1. Mg diffusion along the Σ19 (331)[1-10] symmetric tilt grain boundary in fcc Al: DFT (PBEsol) (remark: the same calculation in r2SCAN missed its lab check) E$_{segr}$ vs the solute in its ground-state site in bulk Al (<0 = bound) -0.21 eV